DFT results

crystal & symmetry & case & functional & average volume per atom [Å^3/atom] \\
\hline
PbSi7 & Cmm2 & - & PET-OMAD-S (machine-learned potential) & 23 \\
WP4 & C2/c & - & HSE06 & 16 \\
ordered Sc0.5In0.25Al0.25N & Pm & uniaxial [010] strain of -2% & PBEsol & 13 \\
BaO & F-43m & - & PBEsol & 25 \\
SrCaPt3Zn & R3m & - & PET-OMAD-S (machine-learned potential) & 19 \\
B7N4P3 & I-4m2 & - & r2SCAN & 8 \\
Mg3ZrTi2Pd6 & Immm & - & HSE06 & 16 \\
InMnO3 & P63/mmc & under 3 GPa & PBEsol & 11 \\
TaTiGeSi3 & C2 & - & PET-OMat-S (machine-learned potential) & 15 \\
Zn3Hg3SeTe5 & Pmm2 & - & PET-OMat-S+D3(BJ) (machine-learned potential) & 31 \\
Be4SeTe3 & P-4m2 & - & PBEsol & 21 \\
stannite Cu2ZnGeS4 & - & - & r2SCAN & 19 \\